When CaYPd4Zn2 (space group No. 187) is calculated with LDA, the calculated band gap is 0.00 eV.
When In6BAs7 (space group R3m) is calculated with r2SCAN+D3(BJ)-ATM, the calculated band gap is 0.00 eV.
When Cs2RbAlF6 (space group No. 225) is calculated with TM, the calculated band gap is 6.89 eV.
We ran HSE06 on SrZnPdGe2 (space group I-4m2) and found that its calculated band gap is 0.00 eV.
When CuBiSe2 (space group R3m) is calculated with optB88-vdW, the calculated band gap is 0.00 eV.
When CoNi3Al2 (space group No. 10) is calculated with HSE06, the calculated band gap is 0.00 eV.
We ran r2SCAN on BeHgS2 (space group No. 31) and found that its calculated band gap is 1.39 eV.
We ran r2SCAN+SOC on AgMgSn (space group I4mm) and found that its calculated band gap is 0.00 eV.